Calculated properties

Formula  Symmetry  Case  Theory  Density of states within about 0.2 eV of the Fermi level [states/eV per atom]  Mean Fermi velocity [10⁵ m/s]
ZrMoN2  P-6m2, hexagonal  +1.5% (0001) biaxial strain  r2SCAN  0.206  2.277